| Compound | Case | Method | Remark | Result |
|---|---|---|---|---|
| polar orthorhombic (Pca21) HfO₂ with La on 6.25% of the cation sites and compensating vacancies on 1.56% of the O sites | (111) thin film, in-plane biaxial strain +1%, one Hf₃₀La₂O₆₃ quasirandom supercell, homogeneous ferroelectric switching with the path passing through the tetragonal polymorph | r²SCAN+rVV10 | not checked against measurements | switching barrier 79.3 meV per formula unit; energy of the reversed state relative to the start, with the dopants left in place 43.9 meV per formula unit; spontaneous polarization (half the charge switched along c) 45.7 μC/cm²; spontaneous polarization (normal to the film) 26.3 μC/cm² |
| clean InAs(001)-β2(2×4) | reaction Si2H6(g) → SiH3* + SiH3* (dissociative adsorption; SiH3 goes to the In atom and SiH3 to the As atom) at a threefold atom at the trench's edge and the dimer atom that it bears (bare In and bare As), 2.96 nm² cell | RPBE//r²SCAN+rVV10 | not checked against measurements; the path's product lies well above the lowest | reaction energy (from the separated reactants to the product) 0.85 eV |
| Mn-for-Al substitution at the Σ5 (210)[001] symmetric tilt grain boundary in NiAl of CsCl type | solute concentration at the boundary of 1 atom/0.73 nm² | r²SCAN | not checked against measurements; the host has moments that may be an artifact | Rice-Wang change in the work of separation per solute atom (negative if embrittling) (solute at its most stable site on either fracture surface) 0.09 eV; change in the work of separation per area (solute at its most stable site on either fracture surface) 0.02 J/m²; free-surface segregation energy from a substitutional site in bulk NiAl (negative if bound) (solute at its most stable site on either fracture surface) -0.29 eV |
| adsorbate-free TiN(100) | one impact of a neutral 35 eV Ar atom, normally incident, offset 0.1 Å from the centre of the widest interatomic gap at the top, straight-line path 1.40 Å from an outermost N and 1.58 Å from a second outermost N, Ts = 0 K | r²SCAN molecular dynamics | not checked against measurements; one trajectory, not a mean | number of the slab's bonds left broken 0.00 |